With r2SCAN+D4, we obtain for MgCdSSe [Pm] a theoretical largest gap near EF of 2.097 eV and a theoretical highest occupied to lowest unoccupied eigenvalue gap of 2.097 eV.